| Compound | Space group | Case | Theory | Result |
|---|---|---|---|---|
| HfPd$_{2}$Ag | P4/mmm, No. 123 | (110) surface plane, 7.2 Å thick | r²SCAN+SOC | E$_{vac}$ − E$_{F}$ 4.41 eV |
| V3Pd2 | I4/mmm | - | HSEsol | DOS within ~0.4 eV of E$_{F}$ 0.611 states/eV per atom |